DFT results

selenium dioxide (SeO₂) (Pmc2₁, #26) / evGW@r²SCAN / theoretical Eg: 6.47 eV
BeCdSe₂ (I-42d, #122) / SCAN / theoretical Eg^dir: 2.263 eV
IrPt₂Al₃ (Fmmm, #69), germanium substitutional on aluminum (Ge(Al)) (next to 4 Al, 2 Ir and 6 Pt), 1-in-12 replacement / LDA (remark: doubtful: it includes the strain energy of another functional's geometry) / substitution energy: 1.98 eV
Hf₂ZrTiN₄ (P3m1, #156) / r2SCAN / atomic volume: 11.2 Å³ per atom
VHf2TaC4 (R-3m), (11-20) surface, 7.9 Å film / HSE06 / workfunction: 3.71 eV
Nb2TiSiC4 (P3m1), neutral Nb vacancy (site 1 of 2), 32-atom cell / HSE06 / DOS within ~0.4 eV of EF: 0.210 states/eV per atom
BaPd₅Ga₂(1 0 0) surface (Immm, #71), thickness t = 9.9 Å / PET-OMat-S (machine-learned potential) / surface energy γ: 0.85 J/m2
ordered InTe₀.₅S₀.₅, selenium substitutional on sulfur (Se(S)) in a sheet, 1-in-9 replacement / HSE12 (remark: doubtful) / ionization energy: 6.32 eV
Ti₃Ir₂Ge₃ (P-62m, #189), neutral germanium vacancy (V(Ge)), supercell size: 24 atoms, reference: pure elements / HSE06 (remark: doubtful: it includes the strain energy of another functional's geometry) / defect formation enthalpy ΔHf: 2.50 eV
ordered Al₁.₅Ga₀.₅Te₅ (Cm, #8) / r²SCAN+rVV10 / mean interatomic distance between gallium and its 4 nearest neighbouring atoms: 2.660 angstrom / mean interatomic distance between aluminum and its 4 nearest neighbouring atoms: 2.656 angstrom
ScAlN2 (P2/m), neutral Al vacancy (site 1 of 2), 48-atom cell, from the pure elements / HSE06 (remark: doubtful: it includes the strain energy of another functional's geometry) / defect formation enthalpy ΔHf: 9.24 eV
Rh₅GaS₈ (F222, #22) / SCAN+rVV10 / DOS within ~0.4 eV of EF: 0.494 states/eV per atom
La2Ni2Ga (P4/mbm), (100) surface, 3.6 Å film / PBEsol+DMFT / maximum PM-phase persistent d-shell moment: 0.029 μB / max. instantaneous d moment: 1.018 μB / mass enhancement factor: 1.069
Ti₂Ir₆B (Fm-3m, #225), scandium substitutional on titanium (Sc(Ti)), 1-in-8 replacement / optB88-vdW / DOS within ~0.4 eV of EF: 0.370 states/eV per atom
BaAg2Te2 (Pnma), (010) surface, 6.9 Å film / PBEsol / surface energy γ: 0.48 J/m2
SrHgO₂ (R-3m, #166), neutral mercury vacancy (V(Hg)), 28-atom host supercell / HSE06 (remark: doubtful) / theoretical largest spacing between adjacent energy levels near the Fermi level: 2.483 eV